Computed values

W3MoS6Te2 (Pm) | PET-OMAD-S+D3(BJ) (machine-learned potential) | bulk elastic modulus: 72 GPa
LiBeAs (P4/nmm) | LDA | computed bandgap energy: 0.92 eV
NbTaN2 (P3m1), constrained to the TaWN2 lattice | PBEsol | average nearest-neighbor distance ⟨d_NN⟩: 1.963 angstrom | average distance from the Nb site to its 4 nearest neighbors: 2.051 angstrom
Al4Te2SeS (P3m1), biaxially strained by -0.8% in the (0001) plane | PBE0@PBE | computed minimum vertical band gap: 2.683 eV
tetrataenite (FeNi), ε_[001] = -0.75%, uniaxial | PBE | a-axis length: 2.522 angstrom | c: 3.546 angstrom | mass per unit volume: 8.432 g/cm^3 | average nearest-neighbor distance ⟨d_NN⟩: 2.515 angstrom | minimum first-shell coordination distance d_min of Fe: 2.515 angstrom | largest Fe–ligand distance in the first coordination shell: 2.522 angstrom [experimental value: unstrained FeNi (tetrataenite, P4/mmm): density 8.275 g/cm³ (calculated from cell); unstrained FeNi (tetrataenite, tetraauricupride type, P4/mmm): a = 2.533, c = 3.582 Å (primitive tetragonal cell, Z=1)]
SiSn (I-4m2) | SevenNet-l3i5 (machine-learned potential) | volume per atom: 22.0 A^3/atom
GeSnO3 (Amm2) | PBEsol | harmonic average of the effective mass of holes over crystal directions: 1.597 m₀
Zn3SSe2 (P-3m1) | MACE-MPA-0 (machine-learned potential) | volume per atom: 18.4 A^3/atom
NbTaLi2O6 (R-3), under uniaxial strain of +1.5% in the [1-100] direction, other dimensions fixed | PBE | E_strained − E_unstrained: 1.707 meV atom⁻¹ | uniaxial stress (tension positive): 3.828 GPa
WC-type vanadium nitride | PBE (remark: without LO-TO splitting) | top zone-centre optical mode: 583 1/cm
CoSrBaO3 (Imm2), external pressure of 3 GPa | PBEsol | volume per atom: 14.8 A^3/atom
ZnCdMg2S4 (Cm) | PBEsol (remark: without LO-TO splitting) | top zone-centre optical mode: 359 1/cm
Sb2SiO5 (Cmc21) | PBE | volume per atom: 14.0 A^3/atom
HfNbNO3 (P21), -0.5% biaxial strain in the (001) plane | PBEsol (remark: doubtful) | harmonic average of the effective mass of holes over crystal directions: 1.597 m₀
Sn2GeSe6 (P-31m), +1.2% biaxial strain in the (0001) plane | GW (G0W0@PBE) | computed bandgap energy: 0.81 eV
Mg2Cd2Se3Te (Cm) | PET-OMat-S (machine-learned potential) (remark: without LO-TO splitting) | top zone-centre optical mode: 278 1/cm